{"compound": "Hf₄In₅Al", "space_group": "P4/m", "system": "(100) surface", "method": "r2SCAN+rVV10", "E_surf [J/m^2]": 1.67}
{"compound": "Au8Sn3", "space_group": "C2/m", "method": "r2SCAN+rVV10", "theoretical density [g cm⁻³]": 14.72, "energy relative to the most stable decomposition products [meV/atom]": 56, "E_coh per atom [eV per atom]": 3.74, "total density of states (TDOS) at E_F [per eV per atom]": 0.27}
{"compound": "Ba₃Ga₂O₆", "space_group": "Ccce", "method": "HISS", "calculated HISS band gap [eV]": 4.59, "calculated E_g^dir − E_g (HISS) [eV]": 0.00}
{"compound": "As2O3", "space_group": "P21", "method": "r2SCAN+D4", "energy of exfoliation [meV/Å²]": 16.48}
{"compound": "wurtzite-stannite Cu₂CdSiSe₄", "method": "DD-r2SCANH with spin-orbit coupling", "offset of the lowest direct gap above the band gap computed with DD-r²SCANH [eV]": 0.00}
{"compound": "In₃AlAs₄", "space_group": "P-43m", "system": "point defect Cr_In", "method": "the study of a defect (r2SCAN+rVV10, along one configuration coordinate)", "FWHM of the defect emission band at 300 K [eV]": 0.25, "HR factor of the defect": 8.8}
{"compound": "IrSb₂", "space_group": "P2₁/c", "method": "DFT-r2SCAN", "V/N [Å³/atom]": 22.4}
{"compound": "Ni₃Zn", "space_group": "I4/mmm", "method": "DFT-r2SCAN", "maximum local magnetic moment [Bohr magnetons]": 0.72, "spontaneous magnetization [T]": 0.41, "absolute DOS spin polarization at E_F [%]": 62, "energy gain of the FM state over the most stable alternative spin configuration [meV per magnetic atom]": 36}
{"compound": "PbGeO₃", "space_group": "R-3", "system": "(01-12) surface", "method": "DFT-r2SCAN", "remark": "perhaps lowered by a distortion", "E_surf [J/m^2]": 0.36}
{"compound": "GeTe", "space_group": "Pnma", "system": "point defect V_Te×", "method": "r2SCAN+D4", "vacancy-induced Δμ_tot [Bohr magnetons]": 0.00}
{"compound": "Li₂MgGeTe₄", "space_group": "I-4", "system": "(103) surface", "method": "DFT-r2SCAN", "E_surf [J/m^2]": 0.39}
{"compound": "RaPtSi3", "space_group": "I4mm", "system": "(103) surface", "method": "DFT-r2SCAN", "E_surf [J/m^2]": 0.74}
{"compound": "Hg3CdTe4", "space_group": "P-43m", "system": "interstitial O", "method": "the study of a defect (r2SCAN+rVV10, against HSE06's band edges)", "E_f(defect) at E_F = (E_V + E_C)/2 for the most favorable chemical potentials [eV]": 1.49, "ΔE_f of the interstitial (E_F at mid-gap, μ of the pure element) [eV]": -0.32}
{"compound": "Zn3MoN4", "space_group": "Pmn21", "method": "DFT-HSE06", "electron Fermi-surface complexity factor calculated with the HSE06 hybrid functional": 2.5, "HSE06 electron effective mass along the lightest direction [m₀]": 1.48, "HSE06 conduction-band effective mass in the heavy-mass direction [m₀]": 2.58, "smallest HSE06 direct gap between the first and second conduction bands near the band edge [eV]": 0.01, "assured electron Fermi-surface complexity factor N_v*K* at the HSE06 level": 1.6, "assured electron density-of-states effective mass (HSE06) [m₀]": 2.54}
{"compound": "In₃GaO₆", "space_group": "R-3", "method": "r2SCAN+rVV10", "G-modulus [GPa]": 72, "Young's modulus (Y) [GPa]": 190}
{"compound": "Sc3Ti5N8", "space_group": "R-3m", "system": "(01-12) surface", "method": "BEEF-vdW, on RPBE's structures", "H adsorption energy (BEEF-vdW) [eV]": 0.32}